Calculated properties

Task: estimate the r2SCAN meta-GGA result for La2CoGe (P21/m).
Answer: free-carrier plasma frequency 2.14 eV, RMS Fermi velocity 2.51 ×10⁵ m/s, ρλ 28.7 ×10⁻¹⁶ Ω m², min. plasma freq. 1.41 eV, maximum plasma frequency 2.74 eV and resistivity–mean free path product along the best axis 17.7 ×10⁻¹⁶ Ω m²

Task: estimate the r2SCAN+rVV10 result for the potassium indium bromide KIn₅Br₆ (C2/m, no. 12).
Answer: effective mass of electrons at an angle of 12° to [101̄] 0.36 mₑ, electron effective mass me* along the b direction 0.38 mₑ and effective mass of electrons at an angle of 12° to [101] 0.40 mₑ

Task: estimate the r2SCAN meta-GGA result for the scandium iridium sulfide Sc₇Ir₂S₂ (Imm2, no. 44).
Answer: unscreened Drude plasma frequency ħω_p 1.37 eV, minimum unscreened ħω_p over polarizations 0.79 eV, lowest plasmon energy ħω_pl 10.65 eV, fraction of incident sunlight absorbed by an opaque specimen 51 %, fraction of daylight transmitted by a 10-nm-thick film 40 % and hyperbolic spectral bandwidth Δ(ħω) 0.00 eV

Task: estimate the r2SCAN+rVV10 result for Rb2CeNdSe4 (P2/m).
Answer: formation energy -2.02 eV atom⁻¹